First-principles data

Li2SrTe2 (P-3m1) by PET-OMat-S (machine-learned potential) -> elastic constant C44 20.10 GPa, Poisson's ratio (Hill average) 0.228, longitudinal speed of sound in a polycrystal 3.633 km/s, transverse speed of sound in a polycrystal 2.157 km/s, elastic Debye temperature 231.3 K
Hg4S2SeTe (I-42m) by DFT (PBEsol) -> elastic constant C44 17.46 GPa, Poisson's ratio (Hill average) 0.382, longitudinal speed of sound in a polycrystal 2.992 km/s, transverse speed of sound in a polycrystal 1.310 km/s, elastic Debye temperature 144.4 K
BaZn3Ga (I4mm) by PET-OMAD-S (machine-learned potential) -> elastic constant C44 30.39 GPa, Poisson's ratio (Hill average) 0.307, longitudinal speed of sound in a polycrystal 3.509 km/s, transverse speed of sound in a polycrystal 1.852 km/s, elastic Debye temperature 222.6 K
MgHfZn (P4/nmm) by MACE-MPA-0 (machine-learned potential) (remark: doubtful: it relaxed to a cell whose proportions differ from the given one's by over 8%) -> elastic constant C44 51.88 GPa, Poisson's ratio (Hill average) 0.279, longitudinal speed of sound in a polycrystal 3.906 km/s, transverse speed of sound in a polycrystal 2.164 km/s, elastic Debye temperature 266.8 K
HgMg4S5 (I-4m2) by PET-MAD-S 1.6+D3(BJ) (machine-learned potential) -> elastic constant C44 28.01 GPa, Poisson's ratio (Hill average) 0.360, longitudinal speed of sound in a polycrystal 5.037 km/s, transverse speed of sound in a polycrystal 2.357 km/s, elastic Debye temperature 277.8 K
TaWNb2C4 (P3m1) by PET-OMat-S (machine-learned potential) -> elastic constant C44 94.10 GPa, Poisson's ratio (Hill average) 0.299, longitudinal speed of sound in a polycrystal 6.612 km/s, transverse speed of sound in a polycrystal 3.541 km/s, elastic Debye temperature 523.2 K
Sc2PdAg (Fm-3m) by DFT (PBEsol) -> elastic constant C44 42.27 GPa, Poisson's ratio (Hill average) 0.353, longitudinal speed of sound in a polycrystal 4.749 km/s, transverse speed of sound in a polycrystal 2.265 km/s, elastic Debye temperature 287.7 K
scheelite-type yttrium orthoarsenate (I41/a) by MACE-MPA-0 (machine-learned potential) -> elastic constant C44 56.39 GPa, Poisson's ratio (Hill average) 0.310, longitudinal speed of sound in a polycrystal 6.621 km/s, transverse speed of sound in a polycrystal 3.473 km/s, elastic Debye temperature 502.3 K
CdIn4Sb4S (R3m) by DFT (PBEsol) -> elastic constant C44 17.15 GPa, Poisson's ratio (Hill average) 0.306, longitudinal speed of sound in a polycrystal 3.555 km/s, transverse speed of sound in a polycrystal 1.881 km/s, elastic Debye temperature 195.6 K
ZrIrCoAl (F-43m) by HSE12s -> elastic constant C44 108.5 GPa, largest spin moment on one atom 1.763 μB, Poisson's ratio (Hill average) 0.285, longitudinal speed of sound in a polycrystal 5.486 km/s, transverse speed of sound in a polycrystal 3.010 km/s, elastic Debye temperature 402.4 K
MoNbCu3Al3 (P4mm) by PET-OMAD-S (machine-learned potential) -> elastic constant C44 78.62 GPa, Poisson's ratio (Hill average) 0.296, longitudinal speed of sound in a polycrystal 5.867 km/s, transverse speed of sound in a polycrystal 3.160 km/s, elastic Debye temperature 435.4 K
CsYSe2 (P-3m1) by PET-OMAD-S+D3(BJ) (machine-learned potential) -> elastic constant C44 22.94 GPa, Poisson's ratio (Hill average) 0.270, longitudinal speed of sound in a polycrystal 3.675 km/s, transverse speed of sound in a polycrystal 2.063 km/s, elastic Debye temperature 219.8 K